Computed values

Task: estimate the a mean-field microkinetic model on r2SCAN+rVV10//rev-vdW-DF2 (worse than guessing on published processes) result for thermal atomic layer deposition of iridium on the Ir(111) surface from Ir(Me-amd)(CO)2 and N2O (doses: 10 Pa for 2 s then 100 Pa for 10 s, with 5 s purges, Me-amd: N,N'-dimethylacetamidinate) (remark: this model missed its lab check; the model has no sink for the precursor's carbon, so any that stays limits growth; self-limited growth).
Answer: net Ir growth per cycle (300 °C) 11 atoms/nm²